Calculated properties

Within SevenNet-l3i5 (machine-learned potential), trigonal SrZnO2 (strontium zinc oxide) (P3_121) is found to have an elastic tensor component C44 of 30.45 GPa, a frequency of the highest optical mode at Γ in the computed cell of 592.4 1/cm, a Voigt-Reuss-Hill Poisson ratio ν_VRH of 0.354, a speed of sound (longitudinal, polycrystalline) of 5.152 km/s, a v_t (polycrystal) of 2.448 km/s and a θ_D^el of 326.6 K.